[DFT (PBEsol)] cobalt disilicide (Fm3̄m, cubic), randomly placed Ir atoms on Co sites, c = 2.9/100 per lattice site, or 9% relative to Co sites only: shortest distance from Ir to the nearest Ir = 3.77 Å, shortest distance from Ir to the nearest Co = 3.74 Å, shortest distance from Ir to the nearest Si = 2.41 Å, shortest distance from Co to the nearest Co = 3.69 Å, shortest distance from Co to the nearest Si = 2.27 Å, shortest distance from Si to the nearest Si = 2.50 Å
[DFT (PBEsol)] molybdenum (Im3̄m, cubic), randomly placed Ir atoms on Mo sites, 3.0 for every 100 atomic sites of the perfect crystal: shortest distance from Ir to the nearest Ir = 2.88 Å, shortest distance from Ir to the nearest Mo = 2.64 Å, shortest distance from Mo to the nearest Mo = 2.61 Å